DFT results

Task: estimate the DFT-r2SCAN result for a SnCoZr(11-21) slab in P-62m, no. 189.
Answer: E_ad (intact NH3, r2SCAN) -1.19 eV

Task: estimate the DFT-PBEsol result for HfNi2Rh in P4/mmm.
Answer: mass density 12.48 g/cm^3, decomposition energy ΔE_d (compound minus competing phases) -4 meV per atom and DOS(E_F) 1.04 per eV per atom

Task: estimate the DFT-r2SCAN result for NaCeMo2O8 in I-4.
Answer: lowest energy change on exchanging the positions of two dissimilar atoms 0.38 eV

Task: estimate the DFT-r2SCAN result for Zn3Au9Na in C2/m, no. 12.
Answer: elastic shear modulus 21 GPa and E-modulus 60 GPa